Computed values

When the Bi_Ga defect in CuAu-ordered Ga0.5Al0.5As (space group P-4m2, #115) (an ordered alloy) is calculated with DD-RSH-CAM, the highest stable charge is 2 e and the lowest stable charge is 0.00 e.